Computed values

MgZnSeS (P3m1) by r2SCAN shifted to the HSE06 gap => refractive index at long wavelengths 2.19, electronic permittivity 4.81, refractive index at 589 nm 2.29, birefringence at long wavelengths 0.024, birefringence at 589 nm 0.026, Abbe number 16
Ba2Pd6SbAs (R-3m) by DFT (r2SCAN) => colour CIELAB (L*) 75, colour CIELAB (a*) -2, colour CIELAB (b*) 3, colour CIELAB (C*) 4
K3Cu2CoF9 (P4/mmm) by r2SCAN+U => field gradient Vzz (Cu) 32.1 ×10²¹ V/m², field gradient's asymmetry (Cu) 0.00, quadrupole coupling size (Cu) 171 MHz, highest NQR line (Cu) 85.3 MHz, field gradient Vzz (Co) 9.41 ×10²¹ V/m², field gradient's asymmetry (Co) 0.05
SrBi2ScO6 (R3) by DFT (r2SCAN) => resistivity times mean free path along worst axis 410 ×10⁻¹⁶ Ω m², spin polarisation of current -40 %
Ti2MoFe (P4/mmm) by DFT (r2SCAN) => reflectance (450 nm) 53 %, reflectance (550 nm) 53 %, reflectance (633 nm) 55 %, reflectance (650 nm) 56 %
Cs2Pb(SO4)2 (R-3m) by r2SCAN + spin-orbit coupling => valence spin splitting 0.00 meV, valence spin splitting coefficient α 0.00 eV Å, conduction spin splitting 0.00 meV, conduction spin splitting coefficient α 0.00 eV Å
Y4RhAl3 (Pmm2) by DFT (r2SCAN) => electrons per atom (filled shells, Y 4d) 2.0, band centre from the Fermi level (filled shells, Y 4d) -1.63 eV, electrons per atom (filled shells, Rh 4d) 8.4, band centre from the Fermi level (filled shells, Rh 4d) -2.42 eV, electrons per atom (filled shells, Al 3p) 2.3, band centre from the Fermi level (filled shells, Al 3p) -2.00 eV
La3Mg4 (I4/mmm) by DFT (r2SCAN) => states at the Fermi level per eV per atom of its element (La 5d) 1.46, states at the Fermi level per eV per atom of its element (La 4f) 0.14
ZrPN3 (C2/c) by DFT (r2SCAN) => mean electron effective mass 0.92 electron masses
La2InGaTe5 (Cmc2_1) by r2SCAN+rVV10 => resistivity times mean free path along worst axis 264 ×10⁻¹⁶ Ω m²
V3O4F2 (Pc) by r2SCAN+U => electron density of states mass 1.8 m_e, effective density of conduction states at 300 K 6e+19 per cm³, distance to the next conduction band of its spin 0.10 eV, distance to the conduction bottom of the other spin 1.28 eV, hole mass 6.1 m_e, hole density of states mass 7.9 m_e
TmRh3B2 (P6/mmm) by DFT (r2SCAN) => states at the Fermi level per eV per atom of its element (Tm 5d) 0.30, states at the Fermi level per eV per atom of its element (Rh 4d) 0.38, states at the Fermi level per eV per atom of its element (B 2p) 0.20